Calculated properties

compound & symmetry & functional & real part of the dielectric function at 633 nm & dielectric loss factor ε″ at 633 nm wavelength \\
\hline
tetragonal Ti3GaC & P4/mbm & DFT (r2SCAN) & 12 & 21 \\
orthorhombic LaMgNiIn3 & Pmma & DFT (r2SCAN) & -7.9 & 28 \\
Ba2Pt4InGe3 & P-4m2 & DFT (r2SCAN) & -4.7 & 17 \\
monoclinic Pt2Cu5 & C2/c & DFT (r2SCAN) & -11 & 19 \\